Calculated properties

Formula	Symmetry	System	Functional	Remark	Result	experiment
PbB$_{2}$GeO$_{6}$	R-3, rhombohedral	silicon substituting for boron (SiB), 1 out of 8	AM05	doubtful: it includes the strain energy of another functional's geometry	substitution energy 1.28 eV	-
ordered Ba$_{3}$Si$_{0.5}$Ge$_{0.5}$I$_{2}$(010)	Fdd2, orthorhombic	3.6-Å-thick slab	HSE06@PBE	-	calculated band gap 0.97 eV	-
α-quartz silicon(IV) oxide(0001)	-	7.3-Å-thick slab	r²SCAN	-	ionization energy 8.77 eV	SiO2 (amorphous): ionisation energy = 9.4 eV
CuAu$_{7}$	Fm-3m, cubic	zinc substituting for copper (ZnCu), 1 out of 4	GGA-PBE	-	lattice constant a 8.223 Å; mean distance from the doped site to its 12 nearest neighbours 2.920 Å; change in volume per atom 0.331 %	-
ordered AlP$_{0.5}$As$_{0.25}$Sb$_{0.25}$	R3m, rhombohedral	-	LDA	-	calculated band gap 0.27 eV	-
MnP (manganese monophosphide)	Pnma, orthorhombic	(001) surface, 5.8-Å-thick slab	GGA-PBEsol	doubtful	surface energy 2.61 J/m2	-
Ge (germanium)	-	(111) surface, 10.0 Å thick hydrogen-passivated film	r²SCAN	-	ionization energy 4.66 eV	-
orthorhombic PtSi	Pnma	neutral Si-on-Pt antisite, 32-atom cell	GGA-PBEsol	-	mean outward shift of the defect site's first shell of neighbours 0.015 Å; largest shift of a host atom 0.204 Å	-
Ag$_{3}$In	-	slab cut parallel to the (111) plane, around 10 Å in thickness	PBE+D3(BJ)	-	work function 4.35 eV	-
NbWO$_{4}$(100)	I-4m2, tetragonal	4.0-Å-thick slab	GGA-PBE	-	mean distance to the nearest neighbour 1.897 Å; distance between the film's outermost nuclei 3.113 Å; shortest distance between two atoms 1.818 Å	-
TaWS$_{2}$Se$_{2}$	P-6m2, hexagonal	bismuth substituting for selenium (BiSe), 1 out of 8	r2SCAN+rVV10	doubtful: it includes the strain energy of another functional's geometry	substitution energy 2.36 eV	-
BaAu$_{5}$	P6/mmm, hexagonal	-	GGA-PBEsol	-	energy of formation -0.29 eV/atom	-